Computed values

a-In-W-Zn-O (In:W:Zn = 3:1:2) containing an H_i defect, site-averaged / r²SCAN + transition-state theory (remark: a learned potential made the glass; not checked against measurements; in r2SCAN it would probably ionise first at some sites) / log10 of the lowest-barrier hop's rate per second (charge -1, H moves among the metals, at 100 °C): 1.1 / log10 of the lowest-barrier hop's rate per second (charge -1, H moves among the metals, at 250 °C): 4.5 / log10 of the lowest-barrier hop's rate per second (charge -1, H moves among the metals, at 400 °C): 6.4
pristine CoSi2(111) slab with Si-Co-Si trilayer termination after Br adsorption at 3.6 per nm², reaction Br(g) → Br(surface), cell area 1.10 nm² / RPBE//r²SCAN+rVV10 (remark: not checked against measurements) / mean reaction energy (from zero up to this coverage): -2.30 eV
amorphous In-Ga-Zn oxide (In:Ga:Zn = 5:1:6), Ga atom (bonded to 4 O; 3.65 Å from the defect) at interstitial H (charge -1; as H on metal; nearest metals Zn at 1.6 Å, Zn at 1.7 Å, In at 3.1 Å, In at 3.4 Å and Zn at 3.4 Å) / HSE06 on r²SCAN geometries (remark: such values missed their lab check; a learned potential made the glass; usually not the lowest form at this charge; includes a lasting rearrangement of the glass) / quadrupole coupling C_Q of ⁷¹Ga: -9.8 MHz
SiO2/4H-SiC(11-20), Si atom (bonded to 1 H at 1.46 Å, 2 O at 1.63 to 1.64 Å and 1 C at 1.88 Å; 1.7 Å from the defect's centre; 0.7 Å into the amorphous SiO2 from the interface) at an O vacancy (charge +2; 1.7 Å into the amorphous SiO2 from the interface) in a stack / r²SCAN ΔSCF on HSE06 geometries (remark: atoms' shifts narrowly missed their lab check; one small model of the interface; a bond of the stack has broken; the frozen core made Si's shifts 12% too large in test molecules; includes this model's interface dipole) / core-level Si 2p binding-energy shift (relative to the mean line inside the 4H-SiC without the defect): 2.18 eV
elementary step SiClF3* → SiClF2* + F* on the Si-terminated (210) surface of HfSi (cell with b < c < a) / harmonic transition-state theory on RPBE//rev-vdW-DF2 (remark: DFT didn't follow the whole path) / log10 of the backward rate constant in s⁻¹ (300 °C, per site at unit coverages): -1.1 / log10 of the reaction probability per collision from the gas (300 °C): -9.0
wurtzite OZn, rhodium substituting for zinc, charge q = 0, 2S = 3, n_def = 1×10²⁰ cm⁻³, direction-averaged / r²SCAN + T-matrix and Boltzmann transport (remark: this method missed its lab check; leaves out scattering by the defect's spin or reorientation) / reduction of the lattice thermal conductivity at 300 K: 35 % / added thermal resistivity at 300 K: 11 m K/kW
Mo(110) with half a monolayer of O adsorbed at three-fold hollows in a (2×1) pattern, surface O atom (bonded to 3 Mo, and to W of the adsorbate; 0.2 Å above the adsorbate-free surface's top heavy atom) beside intact adsorbed WCl5, adsorbed at an areal density of 0.89/nm² / r²SCAN ΔSCF on r²SCAN+rVV10 geometries (remark: its lab check passed, but had no case like this; partly dissociated, with a bond stretched by over 18%; at best metastable, as a reacted form is lower; may include a change of magnetic state) / core-level O 1s binding energy (from the Fermi level, calibrated to one measured line): 530.98 eV
cubic ordered In0.25Al0.75As [P-43m], bismuth substituting for indium, ordered alloy, elemental reference states for all atomic chemical potentials / HSE06 (remark: not checked against measurements) / formation energy with Fermi level in mid gap: 2.16 eV / most stable charge with Fermi level in mid gap: 0.00 e / formation energy with Fermi level at valence band top (charge +2): 0.59 eV / formation energy with Fermi level at valence band top (charge +1): 1.13 eV / formation energy with Fermi level at valence band top (charge 0): 2.16 eV